{"compound": "lithium orthoantimonate (Li₃SbO₄)", "space_group": "#65", "method": "DFT-r2SCAN", "total magnetic moment per atom [Bohr magnetons per atom]": 0.00}
{"compound": "Rb₂InH₃", "space_group": "#164", "method": "HSEsol", "total magnetic moment per atom [Bohr magnetons per atom]": 0.00}
{"compound": "lithium aluminum tetrafluoride (LiAlF₄)", "space_group": "#66", "method": "DFT-HSE06", "total magnetic moment per atom [Bohr magnetons per atom]": 0.00}
{"compound": "CsRbPtAs₂", "space_group": "#63", "method": "r2SCAN+rVV10", "total magnetic moment per atom [Bohr magnetons per atom]": 0.00}
{"compound": "Ir₃As₂P₄", "space_group": "#14", "method": "DFT-r2SCAN", "total magnetic moment per atom [Bohr magnetons per atom]": 0.00}
{"compound": "LaCuO2", "space_group": "P4/nmm", "method": "DFT-r2SCAN", "total magnetic moment per atom [Bohr magnetons per atom]": 0.00}
{"compound": "K₂MgCrF₆", "space_group": "#123", "method": "r2SCAN+U", "total magnetic moment per atom [Bohr magnetons per atom]": 0.00}
{"compound": "vanadium tribromide (VBr₃)", "space_group": "#193", "method": "r2SCAN+rVV10", "total magnetic moment per atom [Bohr magnetons per atom]": 0.00}
{"compound": "Fe2TeCl2", "space_group": "I-4m2", "method": "r2SCAN+U+rVV10", "total magnetic moment per atom [Bohr magnetons per atom]": 0.00}
{"compound": "lithium yttrium iodide (Li₃YI₆)", "space_group": "#5", "method": "r2SCAN+rVV10", "total magnetic moment per atom [Bohr magnetons per atom]": 0.00}
{"compound": "potassium hyperoxide (KO₂)", "space_group": "#71", "method": "r2SCAN+rVV10", "remark": "the magnetic order is undecided", "total magnetic moment per atom [Bohr magnetons per atom]": 0.33}
{"compound": "cubic strontium hafnium oxide", "method": "PBE0", "total magnetic moment per atom [Bohr magnetons per atom]": 0.00}